Computed values

reaction MoHCp(CO)3* → MoH(CO)3* + (Cp)* on Mo(110) precovered with 9.1 NH per nm², 1.75 nm² cell by optB88-vdW//rev-vdW-DF2 (remark: the same calculation in rev-vdW-DF2 missed its lab check on clean surfaces' barriers; an adsorbed state may be short-lived; it may split as it lands; the layer has a lower arrangement that the search missed; the barrier may be far too high, as the path may not begin at the reactant's lowest pose; only an estimate, as no saddle converged) => energy barrier for the surface reaction from the adsorbed initial state 3.05 eV
bond-breaking step that turns adsorbed CH3NC(CH3)NCH into adsorbed CH2NC(CH3)NCH plus hydrogen adatom on Al/Ru-terminated RuAl(110) by RPBE//rev-vdW-DF2 => energy barrier for the surface reaction from the adsorbed initial state 0.95 eV
*Rh(CH2CHCHCH2) → *Rh(CH2CHCHCH) + *H over Rh(100) by RPBE//rev-vdW-DF2 => energy barrier for the surface reaction from the adsorbed initial state 0.60 eV
the reaction PH3* → PH2* + H* on Si-terminated Mo5Si3(110) by optB88-vdW//rev-vdW-DF2 (remark: the same calculation in rev-vdW-DF2 missed its lab check) => energy barrier for the surface reaction from the adsorbed initial state 0.05 eV, transition-state energy referenced to the vapor-phase reactant -1.27 eV